Simulation summary

We ran r2SCAN ΔSCF on r2SCAN+rVV10 geometries on a Cl atom (in ClHf; bonded to Hf) of the adsorbed product of the step O-H* + (O)2HfCl2* → (O)3HfCl* + HCl (earlier: HfCl4 binds at O-H and loses Cl as HCl, then the grafted group loses Cl as HCl to another O-H) on (001)-oriented monoclinic HfO2 after surface hydroxylation (7.6 × 10¹⁴ OH/cm² in bridging sites) (coverage = 0.95/nm2) (remark: not checked against measurements; the product may have lower forms) and found that its ΔBE(Cl 2p3/2) vs. Cl bonded to Hf in HfCl4(g) is -2.55 eV, its initial-state term of ΔEB(Cl 2p3/2) relative to Cl attached to Hf in HfCl4 gas is -1.70 eV and its final-state contribution to the Cl 2p3/2 core-level shift relative to Cl bonded to Hf in gas-phase HfCl4 is -0.85 eV.

When a Cl atom (no bond to the surface; accepting 3 H bonds from O) of reacted ZrCl4 (split into Cl3Zr (on O) and Cl (with no bond to the surface)) on (111) face of silicon in which each topmost atom carries one OH (coverage = 0.87/nm2) is calculated with HSE06 ΔSCF on r2SCAN+rVV10 geometries (remark: not checked against measurements; an idealized termination; other products may be lower), the ΔBE(Cl 2p3/2) vs. Cl bonded to Zr in ZrCl4(g) is -4.01 eV.